Simulation summary

With HSE06 band edges on the r2SCAN+rVV10 line-up, we obtain for a shorted capacitor of wurtzite Ga0.67Sc0.33N (0001) between Mo-ended MoN(0001) electrodes (8 cation planes thick, ordered alloy with zigzag chains of the rarer cation, NiAs-type MoN strained to fit the film, single domain) (remark: this method missed its lab check; an interface reacted) a Φn (P pointing away from the interface) of 1.43 eV, an electron injection barrier at the electrode to which the polarization points of 1.45 eV, a hole barrier height for polarization directed away from the interface of 2.86 eV and a Φp (P pointing toward the interface) of 2.83 eV. With transition-state theory on rev-vdW-DF2//r2SCAN+rVV10, we obtain for the reaction O-[C3H9Si]* + Hf(NMe2)4 → O-Hf(NMe2)3* + [C3H9Si]NMe2 (Hf(NMe2)4 = tetrakis(dimethylamido)hafnium) at a full inhibitor layer of (diethylamino)trimethylsilane (bound by SiMe3(NEt2) + H* → SiC3H9* + C4H11N; 2.5 per nm²), less one molecule per cell, on amorphous HfO2 surface with an OH density of 6.7 nm⁻² (surface cell area 1.19 nm², p = 10 Pa) (remark: not checked against measurements; an unconfirmed saddle; one patch of a glass that a learned potential made; other bonds change too; with estimated vibrations) a log10 of the site-normalised net rate (s⁻¹) at 150 °C, parallel reactions not considered of -16.1, a log10 of the site-normalised net rate (s⁻¹) at 250 °C, parallel reactions not considered of -14.5 and a log10 of the site-normalised net rate (s⁻¹) at 350 °C, parallel reactions not considered of -13.4. With r2SCAN, we obtain for Co at the (20-21)[1-210] symmetric tilt grain boundary of hcp Ru (replacing ruthenium 1.2 Å from the grain-boundary plane, one solute atom for every 0.72 nm²) (remark: this method missed its lab check) an impurity segregation energy with respect to the substitutional position in bulk Ru (negative = attractive) of -0.34 eV. With HSE06, we obtain for wurtzite AlN alloyed with La at 33.3% of the cation sites (cell and ions relaxed to zero stress, single Al32La16N48 SQS cell) a piezoelectrically stiffened longitudinal sound velocity along the c axis of 7.07 km s⁻¹. Calculations on an isolated pair of neutral H and Kr atoms (lowest electronic state found, spin-unrestricted) with scalar-relativistic r2SCAN yield a Nα − Nβ at R = 0.25 Å of 1, a Nα − Nβ at R = 0.3 Å of 1, a Nα − Nβ at R = 0.35 Å of 1, a Nα − Nβ at R = 0.4 Å of 1, a Nα − Nβ at R = 0.45 Å of 1 and a Nα − Nβ at R = 0.5 Å of 1. With r2SCAN on r2SCAN+rVV10 geometries, we obtain for a surface Mo atom (bonded to 10 Mo, and to N and Ti of the adsorbate; 0.2 Å above the adsorbate-free surface's top heavy atom) beside intact adsorbed Ti(NMe2)4 on uncovered (110) face of molybdenum (surface coverage 0.89 nm⁻²) a Bader charge on Mo in the ground state of 0.11 e and a final-state Bader charge of Mo, including the core-hole charge of -0.34 e. Calculations on CH3CHNH(ads) → CH3CNH(ads) + H(ads) on the Rh(111) surface with RPBE//rev-vdW-DF2 yield an activation energy from the adsorbed reactant of 0.43 eV and a TS energy vs. gas-phase reactant of -0.09 eV. Calculations on wurtzite AlN ((0001) film at -2% biaxial strain, single domain) with PBEsol (remark: not checked against measurements) yield an elastic tensor component C11 of 415 GPa, an elastic tensor component C12 of 165 GPa, an elastic tensor component C13 of 110 GPa, an elastic tensor component C33 of 412 GPa and an elastic tensor component C44 of 103 GPa. Calculations on a C atom (bonded to H and 2 C; the 3rd highest in binding energy of 3 such; one of 2 alike) of gaseous ethylbenzene (PhEt) (isolated molecule) with r2SCAN ΔSCF on r2SCAN+rVV10 geometries yield a C 1s CEBE (vs. vacuum, calibrated to one measured line) of 289.99 eV, a C 1s core-level shift with respect to C bound to 4 H atoms in gaseous CH4 of -0.85 eV, a C 1s CLS in the initial-state approximation, relative to C bonded to 4 H in an isolated CH4 molecule of 0.59 eV and a final-state relaxation contribution to the C 1s chemical shift from carbon bonded to 4 hydrogen atoms in the free CH4 molecule of -1.44 eV. With r2SCAN, we obtain for a freestanding (001) thin film (t = 0.75 nm) of titanium monosilicide [Pnma, orthorhombic] (12-atomic-layer slab, Si/Ti termination on both sides, each cut 1.13 Å above the adjacent Si/Ti layer) a g(EF), electronic density of states per atom at the Fermi level of 0.570 states/(eV atom). Calculations on an O atom (neighbours In at 2.11 Å (which has 6 O), In at 2.13 Å (4 O), In at 2.18 Å (6 O), In at 2.26 Å (5 O); 2.7 Å from the defect) at an O vacancy holding two H (charge 0; as two H on metals; the missing O was bonded to 4 In; nearest metals In at 2.1 Å, In at 2.2 Å, In at 2.3 Å, In at 2.3 Å and In at 3.4 Å) in amorphous mixed oxide of indium, gallium and zinc in the atomic proportions 10:1:1 with LAK ΔSCF on r2SCAN geometries (remark: not checked against measurements; a learned potential made the glass) yield an O 1s XPS binding energy shift vs. the mean over O atoms in the defect-free film of 0.11 eV. With LDA, we obtain for HfO2 in the polar orthorhombic Pca2_1 structure with Y replacing 6.25% of the cations and O vacancies on 1.56% (compensating) and 1.56% (uncompensated) of the O sites (cell and ions relaxed to zero stress, single Hf30Y2O62 SQS cell, single-domain state, 1 along the long axis, 3 along P measured from the fluorite phase) (remark: not checked against measurements) an elastic tensor component C44 of 88 GPa, an elastic tensor component C55 of 88 GPa and an elastic tensor component C66 of 123 GPa.